When O-deficient site (V_O) with added F close to the a-La2O3/a-HfO2 interface (0.5 Å into the amorphous HfO2 from interface 1) is calculated with r2SCAN (remark: one site in one model; a lower structure may be missing; not checked against measurements), the energy of reaction for passivation, atoms referenced to F2 molecules, Fermi energy at midgap of a-La2O3 (negative = exothermic) is -5.18 eV and the ΔE_pass for HF → passivated defect + 1/2 H2, E_F at midgap of a-La2O3 (negative = exothermic) is -2.37 eV.
When a regular Si-Si bond with added 2 F near the interface of SiO2 on relaxed Si0.5Ge0.5(001) (0.7 Å into the Si0.5Ge0.5 from interface 2) is calculated with HISS (remark: one site in one model; not checked against measurements), the reaction energy ΔE of passivation by atom exchange with F2 molecules, for a Fermi level in the middle of the Si0.5Ge0.5 band gap (ΔE < 0 if exothermic) is -8.07 eV and the passivation reaction energy (negative if exothermic) from 2 HF, releasing H2 (Fermi level at mid-gap of Si0.5Ge0.5) is -1.98 eV.
We ran HSE06 on V_O + F near the interface of amorphous Al2O3 on beta-Ga2O3(-201) (1.4 Å into the amorphous Al2O3 from interface 1) (remark: one site in one model; a lower structure may be missing; not checked against measurements) and found that its passivation reaction energy (negative if exothermic) exchanging atoms with F2 molecules (Fermi level at mid-gap of β-Ga2O3) is -4.63 eV and its passivation reaction energy (negative if exothermic) from HF, releasing 1/2 H2 (Fermi level at mid-gap of β-Ga2O3) is -1.72 eV.
When an Al dangling bond (backed by three N) with added F near the interface of Si3N4 on the polar faces of Al0.25Ga0.75N (0.7 Å into the Al0.25Ga0.75N from interface 1, the metal face, (0001), of Al0.25Ga0.75N against Si3N4) is calculated with HSE06 (remark: one site in one model; the site was built around H, so may be tight; a lower structure may be missing; not checked against measurements), the reaction energy ΔE of passivation by atom exchange with F2 molecules, for a Fermi level in the middle of the Al0.25Ga0.75N band gap (ΔE < 0 if exothermic) is -4.62 eV and the passivation energy ΔE_pass with HF as precursor and 1/2 H2 as by-product (negative = exothermic), E_F at midgap of Al0.25Ga0.75N is -1.71 eV.
When a •N≡Ga3 dangling bond with an added F, near the interface of Si3N4 on polar-face GaN (1.0 Å into the GaN from interface 2, the N face, (000-1), of GaN against Si3N4) is calculated with HSE06 (remark: one site in one model; the site was built around H, so may be tight; a lower structure may be missing; the passivant doesn't stay bonded at the defect; the defect moves or rebonds away from this site; its depth differs with its charge; not checked against measurements), the reaction energy ΔE of passivation by atom exchange with F2 molecules, for a Fermi level in the middle of the GaN band gap (ΔE < 0 if exothermic) is -2.24 eV and the passivation energy ΔE_pass with HF as precursor and 1/2 H2 as by-product (negative = exothermic), E_F at midgap of GaN is 0.67 eV.
We ran r2SCAN on O-deficient site (V_O) with 2 F added, close to the monoclinic HfO2(001)/a-SiO2 interface (0.6 Å into the amorphous SiO2 from interface 1) (remark: one site in one model; not checked against measurements) and found that its passivation reaction energy (negative if exothermic) exchanging atoms with F2 molecules (Fermi level at mid-gap of monoclinic HfO2) is -7.71 eV and its passivation reaction energy (negative if exothermic) from 2 HF, releasing H2 (Fermi level at mid-gap of monoclinic HfO2) is -2.08 eV.
We ran HISS on an O vacancy with added 2 F near the interface of Al2O3 on 4H-SiC(0001) (0.8 Å into the amorphous Al2O3 from interface 1, the Si face, (0001), of 4H-SiC against Al2O3) (remark: one site in one model; includes a wider rearrangement of the stack; not checked against measurements) and found that its defect passivation energy (products minus reactants) for a molecular F2 reservoir, with E_F midway between the VBM and CBM of 4H-SiC is -9.93 eV and its passivation reaction energy (negative if exothermic) from 2 HF, releasing H2 (Fermi level at mid-gap of 4H-SiC) is -3.85 eV.
We ran r2SCAN on an O vacancy with added F near the interface of amorphous ZrO2 on amorphous Al2O3 (0.1 Å into the amorphous Al2O3 from interface 1) (remark: one site in one model; the defect moves or rebonds away from this site; a lower structure may be missing; includes a wider rearrangement of the stack; not checked against measurements) and found that its energy of reaction for passivation, atoms referenced to F2 molecules, Fermi energy at midgap of a-ZrO2 (negative = exothermic) is -3.33 eV and its ΔE_pass for HF → passivated defect + 1/2 H2, E_F at midgap of a-ZrO2 (negative = exothermic) is -0.52 eV.